Computed values

1. WFe14Ge [Cmmm]: DFT (r2SCAN) ⟨q_Bader⟩(W) 0.21 e, ⟨q_Bader⟩(Fe) 0.02 e, ⟨q_Bader⟩(Ge) -0.43 e
2. Na3Li5Br8 [R-3m]: DFT (r2SCAN) shortest Li–Br distance 2.76 angstrom, shortest Na–Br distance 2.90 angstrom
3. Co2PdP [Cmcm]: DFT (r2SCAN) average Bader volume per Co atom 10.1 Å3, average Bader volume per Pd atom 15.1 Å3, average Bader volume per P atom 12.1 Å3
4. CuHf2F11 [C2/c]: DFT (r2SCAN) energy separation between the spin-up and spin-down valence band maxima 0.03 eV, spin splitting between the conduction band edges 5.72 eV
5. juangodoyite Na2Cu(CO3)2 [P21/c]: DFT (r2SCAN) distance to the convex hull 0.0 meV per atom, atomisation energy per atom 5.07 eV/atom, ρ_calc 3.01 g/cm3 [expt.: density = 2.984 g/cm³ (juangodoyite, powder, calculated from X-ray cell)]
6. FeH3C4PO4 [Cc]: r2SCAN+rVV10 conduction-band density-of-states effective mass 13 mₑ, effective density of states in the conduction band at room temperature 1.2e+21 per cm³, gap to the next-higher conduction band 0.00 eV, effective mass of a hole (m*_h) 26 mₑ, valence band DOS mass 19 mₑ, effective DOS N_v (T = 300 K) 2.1e+21 per cm³
7. VSb2 [C2/m]: DFT (r2SCAN) G-modulus 63.0 GPa, Young's modulus of elasticity 150 GPa, transverse contraction ratio 0.19, ρ_calc 7.76 g/cm3, modulus of hydrostatic compression 79.5 GPa, A_U 0.71
8. Ti3CuN [Cmcm]: DFT (r2SCAN) unscreened Drude plasma energy 3.03 eV, lowest of the three principal unscreened plasma energies 2.39 eV, lowest volume plasmon energy E_p 15.33 eV, −ε′/ε″ (633 nm) 0.14, solar absorptance at zero transmittance 45 %, visible light transmission (VLT) through a 10 nm film 28 %